crystal & symmetry & system & theory & remark & result & experimental value \\
\hline
tetragonal Ba$_{3}$Si$_{2}$ & P4$_{3}$2$_{1}$2 & - & SevenNet-l3i5 (machine-learned potential) & - & bulk modulus B 26 GPa & - \\
trigonal TiNb$_{3}$Rh$_{6}$Al$_{2}$ & P$\bar{3}$m1 & - & PBE & - & density of electronic states g(E) within roughly 0.4 eV on either side of the Fermi level 0.812 states/eV per atom & - \\
tetragonal yttrium nickel borocarbide (YNi$_{2}$B$_{2}$C) & I4/mmm & - & PBEsol & doubtful: it includes the strain energy of another functional's geometry & formation energy -0.56 eV/atom & - \\
orthorhombic V$_{9}$CrO$_{15}$F$_{5}$ & Amm2 & - & PBE+U & - & volume 11.0 Å³ per atom & - \\
monoclinic In$_{2}$Al$_{2}$P$_{3}$As & Pm & - & PBEsol & - & conduction-band effective mass 0.32 m_e & - \\
MgScGaO4 & Imma & - & PBEsol & doubtful & hole eff. mass (directional harmonic avg.) 1.189 m_e & - \\
Sr2ZrTiO6 & P4/mmm & - & rigid-ion Morse (force field) & - & volume 13.2 Å³ per atom & - \\
Fe2Co2Ni & R3m & -3% biaxial strain in the (0001) plane & SevenNet-0 (machine-learned potential) & - & strain energy E$_{s}$ -40.82 meV per atom; mean in-plane normal stress in the tension-positive convention 7.096 GPa & - \\
monoclinic Cr$_{3}$SnO$_{8}$ & C2/m & - & PBEsol & - & shortest Sn–neighbor distance in the first coordination shell 2.032 Å; longest Sn–neighbour distance in the first coordination sphere 2.056 Å & - \\
trigonal Ga$_{3}$As$_{2}$Sb & P3m1 & on the lattice of In3As2Sb & PBEsol & - & Voigt–Reuss–Hill shear modulus 25.38 GPa; VRH Young's modulus 52.47 GPa; elastic stiffness c11 53.48 GPa; elastic stiffness c12 3.35 GPa; elastic stiffness c13 -0.50 GPa; elastic stiffness c33 57.19 GPa & - \\
InTaS2Se2 & Pm & - & PET-MAD-S 1.6+D3(BJ) (machine-learned potential) & - & volume 23.5 Å³ per atom & - \\
TiRuIrAl & P4mm & - & optB88-vdW & - & wavenumber of the lowest-lying optical phonon at the Brillouin zone centre (negative if imaginary) 133.8 cm-1 & - \\
orthorhombic ScVSi & Pnma & - & PBE & - & formation energy -0.58 eV/atom & - \\
orthorhombic InGa$_{2}$AlSb$_{4}$ & Pmm2 & - & r2SCAN & - & hole eff. mass (directional harmonic avg.) 0.092 m_e & - \\
Mn3Ni6InGa2 & P-3m1 & +2.4% biaxial strain in the (0001) plane, other dimensions held & PBE & - & mean nearest-neighbor separation 2.498 Å; shortest Mn–neighbor distance in the first coordination shell 2.474 Å; longest Mn–neighbour distance in the first coordination sphere 3.021 Å & - \\
WC-type TaC & P-6m2 & - & revPBE & - & bulk modulus B 289 GPa & TaC (Fm-3m): bulk modulus 330 GPa (298 K, isothermal) \\
cubic PtAg$_{3}$ & Pm$\bar{3}$m & +0.75% biaxial strain in the (001) plane & r2SCAN & - & density of electronic states g(E) within roughly 0.2 eV on either side of the Fermi level 0.288 states/eV per atom; Fermi-surface average of v$_{F}$ 9.804 10⁵ m/s; strain energy E$_{s}$ 0.747 meV per atom; mean in-plane normal stress in the tension-positive convention 0.884 GPa & - \\
monoclinic Zn$_{3}$S$_{2}$Se & Cm & - & vdW-DF2 & - & volume 23.4 Å³ per atom & - \\
HfZrO4 & R-3m & at 8 GPa & PET-OMat-S (machine-learned potential) & - & volume 10.7 Å³ per atom & - \\
orthorhombic SrZn$_{2}$ & Cmmm & - & SCAN & doubtful: it includes the strain energy of another functional's geometry & formation energy -0.27 eV/atom & - \\
Sr2HfNbO6 & P4/mmm & - & MACE-MPA-0 (machine-learned potential) & - & volume 13.9 Å³ per atom & - \\
tetragonal Al$_{2}$ScInN$_{4}$ & I$\bar{4}$m2 & - & PBEsol & - & volume 10.2 Å³ per atom & - \\
Sc3InN4 & R-3m & -2% biaxial strain in the (0001) plane & LAK & - & conduction-band effective mass 0.45 m_e & - \\
rock-salt NaBr & Fm-3m & +2.4% biaxial strain in the (001) plane, other dimensions held & PBE & - & static relative permittivity 8.2 & unstrained NaBr (Fm-3m): static permittivity 6.298 (300 K) \\
rhombohedral GaAlSb$_{2}$ & R3m & -4.5% uniaxial strain along [11-20], other dimensions held & PBEsol & - & mean nearest-neighbor separation 2.608 Å; shortest Al–neighbor distance in the first coordination shell 2.612 Å; longest Al–neighbour distance in the first coordination sphere 2.647 Å & - \\
tetragonal HfTaC$_{2}$ & P4/mmm & - & PBE & - & mass per unit volume 13.48 g/cm³; mean nearest-neighbor separation 2.270 Å; lattice parameter a 3.225 Å; lattice parameter c 4.539 Å; average nearest-neighbor distance at the 6-coordinate Hf site 2.277 Å & Ta0.5Hf0.5C (alloy, rock salt, Fm-3m): density 13.6 g/cm³ (X-ray diffraction) \\
trigonal Cu$_{2}$CdSnO$_{4}$ & P$\bar{3}$m1 & - & PBEsol & - & magnetization M 0.07 μ_B/atom & - \\
LuIn2GaO6 & P-6m2 & - & PBEsol & doubtful & hole eff. mass (directional harmonic avg.) 1.938 m_e & - \\
cubic CsGaO$_{2}$ & Fd$\bar{3}$m & - & LDA & - & volume 18.9 Å³ per atom & - \\
trigonal InGaP$_{2}$ & P3m1 & -1.5% biaxial strain in the (0001) plane & GW (G0W0 from PBE) & - & calculated direct band gap 1.569 eV & unstrained Ga0.5In0.5P (alloy, F-43m): band gap 1.9 eV (298 K, direct, random alloy (disordered Ga/In)) \\
cubic DyPtBi & F$\bar{4}$3m & +1.2% biaxial strain in the (001) plane & MACE-MPA-0 (machine-learned potential) & - & volume 25.7 Å³ per atom & - \\
Ca2Ge & P63/mmc & - & PBE & - & density of electronic states g(E) within roughly 0.2 eV on either side of the Fermi level 0.084 states/eV per atom & - \\